Calculated properties

Formula & Space group & System & Theory & Remark & Result \\
\hline
Fe3GaZn2 & P4/mmm, no. 123 & - & DFT (r2SCAN) & doubtful & electronic density of states near the Fermi level (within about 0.2 eV) 0.504 states/eV per atom; near-E_F spin polarization -33.68 % \\
carbon dioxide (CO2) & R-3m, no. 166 & under an applied pressure of 1.5 GPa & rVV10 & - & optical transition energy (median) 9.038 eV \\